We ran r2SCAN meta-GGA on ScMgAg2 in P4/mmm and found that its ε″ (interband, 3 eV) is 11 and its ε″ (interband, 5 eV) is 5.5.
We ran r2SCAN meta-GGA on IrNbTa2 in P42/mmc, tetragonal and found that its ε″ (interband, 0.5 eV) is 77, its ε″ (interband, 0.75 eV) is 66, its ε″ (interband, 1 eV) is 57, its ε″ (interband, 1.25 eV) is 40, its ε″ (interband, 1.5 eV) is 42 and its ε″ (interband, 2 eV) is 38.
When Pd2B in Pnnm, orthorhombic is calculated with r2SCAN meta-GGA, the ε″ (interband, 0.5 eV) is 11, the ε″ (interband, 0.75 eV) is 8.9, the ε″ (interband, 1 eV) is 8.4, the ε″ (interband, 1.25 eV) is 7.8, the ε″ (interband, 1.5 eV) is 9.4 and the ε″ (interband, 2 eV) is 11.
When Ga2Mg3Sr in Immm, orthorhombic is calculated with r2SCAN meta-GGA, the ε″ (interband, 0.5 eV) is 37, the ε″ (interband, 0.75 eV) is 20, the ε″ (interband, 1 eV) is 21, the ε″ (interband, 1.25 eV) is 23, the ε″ (interband, 1.5 eV) is 28 and the ε″ (interband, 2 eV) is 27.
We ran r2SCAN meta-GGA on SnAgLi2 in F-43m, cubic and found that its ε″ (interband, 0.5 eV) is 31, its ε″ (interband, 0.75 eV) is 11, its ε″ (interband, 1 eV) is 3.9, its ε″ (interband, 1.25 eV) is 2.0, its ε″ (interband, 1.5 eV) is 1.3 and its ε″ (interband, 2 eV) is 0.67.
When Hf2Ir5Sn in Pbam is calculated with r2SCAN meta-GGA, the ε″ (interband, 0.5 eV) is 24, the ε″ (interband, 0.75 eV) is 23, the ε″ (interband, 1 eV) is 23, the ε″ (interband, 1.25 eV) is 29, the ε″ (interband, 1.5 eV) is 28 and the ε″ (interband, 2 eV) is 24.
When Zn11Ba3 in Immm, orthorhombic is calculated with r2SCAN meta-GGA, the ε″ (interband, 0.5 eV) is 79, the ε″ (interband, 0.75 eV) is 65, the ε″ (interband, 1 eV) is 39, the ε″ (interband, 1.25 eV) is 30, the ε″ (interband, 1.5 eV) is 26 and the ε″ (interband, 2 eV) is 19.
When Nb2La2O5Se2 in I4/mmm, tetragonal is calculated with r2SCAN meta-GGA, the ε″ (interband, 0.5 eV) is 3.3, the ε″ (interband, 0.75 eV) is 2.2, the ε″ (interband, 1 eV) is 6.1, the ε″ (interband, 1.25 eV) is 8.3, the ε″ (interband, 1.5 eV) is 4.9 and the ε″ (interband, 2 eV) is 0.63.